{"compound": "BaRh2SnAs", "space_group": "I4mm", "method": "DFT-r2SCAN", "average volume per atom [Å³/atom]": 23.4}
{"compound": "DyBi2O4Br", "space_group": "P4/mmm", "system": "at 300 K", "method": "DFT-r2SCAN", "lattice contribution to the thermal conductivity along a within one grain of size 100 nm [W m-1 K-1]": 6.9, "intragrain lattice thermal conductivity along b for a grain size of 100 nm [W m-1 K-1]": 6.9, "κL ∥ c (within one 100 nm grain) [W m-1 K-1]": 0.84}